beta-germanium nitride [P6₃/m, #176], neutral V_Ge defect, 28-atom cell
functional: PBE0
remark: doubtful
computed widest band gap in the vicinity of the Fermi level: 2.200 eV

monoclinic ordered Si₀.₅Ge₀.₅ [Cc, #9]
functional: GFN1-xTB (tight binding)
computed widest band gap in the vicinity of the Fermi level: 0.315 eV
computed ε(lowest unoccupied) − ε(highest occupied): 0.315 eV
experiment: Si0.5Ge0.5 (alloy, amorphous): optical gap 1.45 eV (film, hydrogenated a-Si,Ge:H, about 50 at.% Ge, glow discharge, Tauc plot)

trigonal Ga₂AlP₂As [P3m1, #156], Se_As defect, 1 in 4
functional: DFT (r2SCAN)
computed widest band gap in the vicinity of the Fermi level: 1.603 eV
computed ε(lowest unoccupied) − ε(highest occupied): 0.000 eV

monoclinic ordered Sb₂S₁.₅Te₁.₅ [Cm, #8], neutral S_Te defect (site 2 of 3), 30-atom cell
functional: HSE06@PBE
computed widest band gap in the vicinity of the Fermi level: 0.430 eV
computed ε(lowest unoccupied) − ε(highest occupied): 0.430 eV